Simulation summary

Formula; Symmetry; Case; Method; Lattice thermal conductivity κ_l parallel to c at T = 300 K from Boltzmann transport calculations with the PBEsol functional [W/mK]; measured
Na3InO3; P-1; temperature: 300; PBEsol; 2.04; -
Ti2SnO6; P-31m; temperature: 300, grain: 20; PBEsol; 6.82; -
β-Si3N4; -; temperature: 300; PBEsol; 251.11; thermal conductivity 180 W/(m K) (β, single crystal, along c, single grain within a sintered ceramic, thermoreflectance microscopy)
Al2SiTe; I-42d; temperature: 300; PBEsol; 11.99; -
Ca4Bi2O9; P-3c1, No. 165; temperature: 300, grain: 20; PBEsol; 4.90; -
OsSn; P213; temperature: 300; PBEsol; 2.49; -